Computed values

We ran r2SCAN with a full core hole on an O atom (neighbours Ga at 1.83 Å (which has 4 O), Zn at 2.07 Å (4 O), In at 2.19 Å (5 O), In at 2.40 Å (6 O)) in non-crystalline InGaZnO4 formed by cooling at 270 kelvin per picosecond (lower-energy rearrangement of defect-free quenched sample 2, with a broadening of 1 eV, photon energies calibrated to the peak measured for ZnO) (remark: such values missed their lab check; a learned potential made the glass) and found that its O K-edge onset energy (σ = 0.25 Mb) is 532.05 eV, its O K-edge absorption centroid position in the 528–548 eV window is 538.49 eV, its O K-edge XAS peak position (1st of 3 peaks) is 533.9 eV, its position of the 2nd of 3 oxygen K-edge absorption peaks is 537.9 eV and its O K-edge XAS peak energy E_peak (3rd of 3) is 544.3 eV.